DFT results

HSE06 hybrid DFT run on H2O/2OH defect from one additional water molecule in reduced-density a-InGaZnO4 (5.24 g/cm³), at a site beside a void where it rests at charge 0 as two hydroxyls, with O bonded to In at 2.06 Å, In at 2.09 Å, and O bonded to Zn at 2.02 Å, In at 2.33 Å, In at 2.38 Å (remark: a learned potential made the glass; not checked against measurements, and a related check on crystals missed; one site in one model) finished: energy of the hydroxyl pair with respect to the undissociated molecule = -0.44 eV